Computed values

We ran DFT-PBEsol on V4WRu (Cmmm) and found that its elastic Debye temperature is 471.8 K.

When BeHgGe2P4 (I-4) is calculated with DFT-HSE06, the elastic Debye temperature is 402.7 K.